Simulation summary

DFT (LDA) predicts that a free-standing 2D crystal of manganese(II) bromide (MnBr2) (space group P63mc, #186) (N = 2 layers) has an electron affinity of 4.92 eV.

DFT-HSE06 predicts that tellurium-site germanium (GeTe) in stannite-type Cu2CdSnTe4 (1 out of 16) has a calculated gap between filled and empty levels of 0.000 eV.

r²SCAN+D4 gives InTe (space group Fm-3m) a density of states within about 0.4 eV of the Fermi level of 0.433 states/eV per atom.

PET-OMat-S (machine-learned potential) predicts that CaLa4N4 (space group I4/m, #87) has a lowest optical phonon at the zone centre (negative if imaginary) of 97.04 cm⁻¹.

DFT-r2SCAN gives a neutral Mg-on-Cu antisite in Mg4AuCu (space group I422) (48-atom cell) a mean outward shift of the defect site's first shell of neighbours of 0.108 Å and a largest shift of a host atom of 0.139 Å.

BEEF-vdW predicts that Nb2Pd9Zn (space group P4/mmm, #123) (remark: doubtful: the average over energy may be far from the value at the Fermi level itself, and can even change the other way) has a density of states within about 0.4 eV of the Fermi level of 0.647 states/eV per atom.

DFT-r2SCAN predicts that Sc2Ni6Ge (space group C2/m, #12) has a density of states within about 0.4 eV of the Fermi level of 0.673 states/eV per atom.

DFT-HSE06 gives ZnReF6 (space group R-3, #148) a formation energy of -2.36 eV per atom.

DFT-r2SCAN gives the (100) facet of Ca2CuFeO3S (space group P4/nmm, #129) (9.4-Å-thick slab) a surface energy of 0.94 J/m².

r²SCAN+SOC gives the (110) facet of Zr2MoAu (space group P4/mmm, #123) (4.8-Å-thick slab) (remark: doubtful: it includes the strain energy of another functional's geometry) a surface energy of 1.75 J/m².

DFT-PBEsol predicts that the (010) facet of BeHg5Te6 (space group Cm, #8) (20.2-Å-thick slab) has an electron affinity of 4.49 eV.

DFT-HSE06 predicts that the (100) surface of Fe4Pd4Ni (space group I4/mmm) (8.0 Å film) has a work function of 4.02 eV.